Simulation summary

At the r2SCAN meta-GGA level, iridium dissolved at low concentration in Cu$_{3}$Sn (space group P6$_{3}$/mmc) (remark: it replaces Cu; with a chemical potential of 0.0 eV for the replaced atom) shows a ΔH$_{sol}$ (elemental solute reference) of -0.09 eV. At the r2SCAN meta-GGA level, aluminum dissolved at low concentration in omega-phase Ti (remark: it replaces Ti) shows a ΔH$_{sol}$ (elemental solute reference) of -0.88 eV, a dissolution enthalpy under solute-saturated conditions of 0.30 eV and a ΔV of -3.4 Å³ per solute atom. According to r2SCAN meta-GGA, platinum dissolved at low concentration in Sc$_{3}$GaN (space group Pm$\bar{3}$m) (remark: it replaces Ga; with a chemical potential of -2.04 eV for the replaced atom) has a ΔH$_{sol}$ (elemental solute reference) of -3.14 eV. According to r2SCAN meta-GGA, tantalum dissolved at low concentration in BaMg$_{2}$Ge$_{2}$ (space group I4/mmm) (remark: it replaces Mg; with a chemical potential of -0.44 eV for the replaced atom) has a ΔH$_{sol}$ (elemental solute reference) of 0.62 eV. According to r2SCAN meta-GGA, a dilute Sn solute in MnPt (space group P4/mmm) (remark: it replaces Mn; with a chemical potential of -1.23 eV for the replaced atom) has a ΔH$_{sol}$ (elemental solute reference) of 0.21 eV. At the r2SCAN meta-GGA level, a dilute Zn solute in hexagonal WC (space group P-6m2) (remark: it replaces W; with a chemical potential of -0.35 eV for the replaced atom) shows a ΔH$_{sol}$ (elemental solute reference) of 4.39 eV. At the r2SCAN meta-GGA level, dilute substitutional La on the Pd site in Pd$_{4}$S (space group P$\bar{4}$2$_{1}$c) (remark: with a chemical potential of -0.01 eV for the replaced atom) shows a ΔH$_{sol}$ (elemental solute reference) of -2.65 eV. According to r2SCAN meta-GGA, ruthenium dissolved at low concentration in rock-salt HfN (space group Fm$\bar{3}$m) (remark: it replaces Hf; with a chemical potential of -1.16 eV for the replaced atom) has a ΔH$_{sol}$ (elemental solute reference) of 3.51 eV.